Calculated properties

crystal  system  method  remark  result
thermal ALD of Mo on Mo(110) from Mo((CH3)3CN)2Cl2, then chd  doses: 10 Pa for 2 s then 100 Pa for 10 s, with 5 s purges, chd: 1,3-cyclohexadiene  a mean-field microkinetic model on RPBE//rev-vdW-DF2 (worse than guessing on published processes)  this model missed its lab check; the model has no sink for the precursor's carbon, so any that stays limits growth; no growth of Mo, with solid Mo2C favoured; that may be false, as this functional puts deposition too far uphill  net Mo atom uptake per ALD cycle at 200 °C 0.00 atoms/nm²
Mo2N deposited by thermal ALD (MoF6 pulse, then (CH3)3CNH2 pulse) on Mo/N-terminated β-Mo2N(001)  doses: 10 Pa for 2 s then 100 Pa for 10 s, with 5 s purges  a mean-field microkinetic model on rev-vdW-DF2 (worse than guessing on published processes)  this model missed its lab check; the model lacks some of a nitride's states, so a lack of growth may be false; no growth of Mo2N, with solid MoF3 favoured; that may be false, as this functional puts deposition too far uphill  net Mo atom uptake per ALD cycle at 100 °C 0.00 atoms/nm²; net N atom uptake per ALD cycle at 100 °C 0.00 atoms/nm²; net Mo atom uptake per ALD cycle at 200 °C 0.00 atoms/nm²; net N atom uptake per ALD cycle at 200 °C 0.00 atoms/nm²; net Mo atom uptake per ALD cycle at 300 °C 0.00 atoms/nm²; net N atom uptake per ALD cycle at 300 °C 0.00 atoms/nm²
Mo5Si3 film grown by thermal ALD from sequential MoCl4 and SiH3CH3 exposures, in that order, on Si-terminated Mo5Si3(110)  doses: 10 Pa for 2 s then 100 Pa for 10 s, with 5 s purges  a mean-field microkinetic model on RPBE//rev-vdW-DF2 (worse than guessing on published processes)  this model missed its lab check; some by-products' volatility is assumed; saturation is unsure, as dense layers rebuild the surface; no growth of Mo5Si3, with solid C favoured; that may be false, as this functional puts deposition too far uphill  net Mo atom uptake per ALD cycle at 100 °C 0.00 atoms/nm²; net Si atom uptake per ALD cycle at 100 °C 0.00 atoms/nm²; net Mo atom uptake per ALD cycle at 300 °C 0.00 atoms/nm²; net Si atom uptake per ALD cycle at 300 °C 0.00 atoms/nm²
MoCl4→SiCl4→H2 thermal ALD of MoSi2 on Mo/Si-terminated tetragonal MoSi2 (110)  doses: 10 Pa for 2 s then 100 Pa for 10 s then 100 Pa for 10 s, with 5 s purges  a mean-field microkinetic model on optB88-vdW//rev-vdW-DF2 (worse than guessing on published processes)  this model missed its lab check; self-limited growth, off the film's composition  net Mo atom uptake per ALD cycle at 400 °C 2.3 atoms/nm²; net Si atom uptake per ALD cycle at 400 °C 0.00 atoms/nm²